Crystal	Symmetry	Method	Average QTAIM charge of La [e]	Average QTAIM charge of Ir [e]	Average QTAIM charge of Sn [e]
tetragonal LaIr2Sn2	P4/nmm	r²SCAN	1.65	-1.32	0.49